First-principles data

| crystal | case | theory | remark | initial-state O 1s binding-energy shift (relative to its element's mean in the defect-free film) [eV] | initial-state O 1s binding-energy shift (relative to the same atom without the defect) [eV] |
|---|---|---|---|---|---|
| In-Zn-O in the amorphous phase (In:Zn at. ratio 1:5) | O atom (bonded to 1 In and 3 Zn; to 1 In and 4 Zn without the defect; 3.05 Å from the defect) at interstitial H (charge -1; as H on metal; nearest metals Zn at 1.6 Å, Zn at 1.8 Å, Zn at 2.2 Å, Zn at 3.3 Å and Zn at 3.3 Å) | r2SCAN | not checked against measurements; a learned potential made the glass; usually not the lowest form at this charge; includes a lasting rearrangement of the glass; without the cell's charged background, about 0.2 eV higher per unit of positive charge; with the core hole its sign may differ | -0.51 | 0.17 |
| amorphous InGaZnO_x (In/Ga/Zn molar ratio 2/1/3) | O atom (bonded to 1 In and 3 Zn; 2.90 Å from the defect) at two interstitial H from a split H2 (charge 0; as one H on metal and a hydroxyl; the metals nearest to either H are Zn at 1.7 Å, Zn at 1.8 Å, Zn at 2.2 Å, In at 2.6 Å and In at 2.8 Å) | r2SCAN | not checked against measurements; a learned potential made the glass; with the core hole its sign may differ | -0.03 | -0.01 |